Computed values

α-cristobalite SiO2(101) with 4.9 single silanols per nm², reaction O-H* + Ti(C5Me5)(OMe)3 → O-Ti(OMe)3* + C5Me5H (first ligand exchange), 1.63 nm² cell | r2SCAN+rVV10 | vacuum-referenced highest occupied level of the unreacted slab -8.31 eV | slab LUMO energy relative to vacuum before the reaction step -1.60 eV | transition-state shift in the cell's outward dipole with respect to the surface before the reaction step 1.06 e Å | Hirshfeld net atomic charge of the reacting hydrogen in the activated complex 0.04 e